{"compound": "double perovskite LiLa2TaO6", "method": "DFT-LDA", "remark": "doubtful: it includes the strain energy of another functional's geometry", "ΔEf [eV per atom]": -3.50}
{"compound": "Ga3Al2BAs6", "space_group": "P3m1", "method": "MS2", "ΔEf [eV per atom]": -0.27}
{"compound": "rhombohedral Al4PAs2Sb", "space_group": "R3m, #160", "method": "PET-OMAD-S (machine-learned potential)", "ΔEf [eV per atom]": -0.35}
{"compound": "cubic SrPbAlNbO6", "space_group": "F-43m, #216", "method": "SevenNet-l3i5 (machine-learned potential)", "ΔEf [eV per atom]": -2.52}
{"compound": "monoclinic Ti8Mg3Cd", "space_group": "C2/m, #12", "method": "HSE06 hybrid DFT", "ΔEf [eV per atom]": -0.02}
{"compound": "tetragonal Sr3Sc2O6", "space_group": "I4/mmm, #139", "method": "DFT (PBEsol)", "ΔEf [eV per atom]": -3.18}
{"compound": "orthorhombic Ba2Rh4Ga2AsP", "space_group": "Amm2, #38", "method": "HSE06 hybrid DFT", "ΔEf [eV per atom]": -1.00}
{"compound": "TaNb3W2C3", "space_group": "P3m1", "method": "PET-MAD-S 1.6 (machine-learned potential)", "ΔEf [eV per atom]": -0.46}
{"compound": "monoclinic HfWS2Se2", "space_group": "C2/m, #12", "method": "r2SCAN meta-GGA", "remark": "doubtful: it includes the strain energy of another functional's geometry", "ΔEf [eV per atom]": -0.99}
{"compound": "hexagonal LaHCl2", "space_group": "P63/mmc, #194", "method": "optB88-vdW", "ΔEf [eV per atom]": -2.15}
{"compound": "Zr4C3N", "space_group": "P4/mmm", "method": "vdW-DF-cx", "remark": "doubtful: it includes the strain energy of another functional's geometry", "ΔEf [eV per atom]": -1.27}
{"compound": "monoclinic InGaSTe2", "space_group": "Cc, #9", "method": "PET-OMat-S (machine-learned potential)", "ΔEf [eV per atom]": -0.41}